Calculations on Ir at the Ti position (Ir(Ti)) in LiNbO3-type magnesium titanium trioxide (space group R3c, No. 161) (7.14% Ir-doped) with GGA-PBEsol yield a total spin moment ms of the cell of 1 μ_B and a maximum local spin moment of 0.482 μ_B.